Tl2ThBr6 in P21/c by r2SCAN+rVV10 -> formation energy -1.53 eV per atom
Ac4Cu3GaO12 in Im-3m by r2SCAN -> formation energy -2.43 eV per atom
Ge14Si17P in Pm by r2SCAN -> formation energy 0.02 eV per atom
CsS2IO8 in C2/m by r2SCAN -> formation energy -1.28 eV per atom
Pb2Cu2Cl7 in C2/m by r2SCAN+rVV10 -> formation energy -1.05 eV per atom
C14H13BrClN3O3 in P-1 by r2SCAN+rVV10 -> formation energy -0.17 eV per atom
CuAu2Zn3 in Cmmm by r2SCAN -> formation energy -0.18 eV per atom
C9H6Cd2Cl3N7 in P21 by r2SCAN+rVV10 -> formation energy -0.17 eV per atom
FrZnBP2O8 in P-1 by r2SCAN -> formation energy -2.41 eV per atom
RhTiRuO6 in P-31c by r2SCAN -> formation energy -1.77 eV per atom
V3Mo2Mn in Cmmm by r2SCAN -> formation energy -0.12 eV per atom
MoCoP2 in Pnma by r2SCAN -> formation energy -0.59 eV per atom
FrAgPuS3 in Cmcm by r2SCAN+rVV10 -> formation energy -1.42 eV per atom
Mn4GeP in Pnma by r2SCAN -> formation energy -0.38 eV per atom
C4H7O3N in Pc by r2SCAN+rVV10 -> formation energy -0.59 eV per atom
C18H12FNO3 in P-1 by r2SCAN+rVV10 -> formation energy -0.18 eV per atom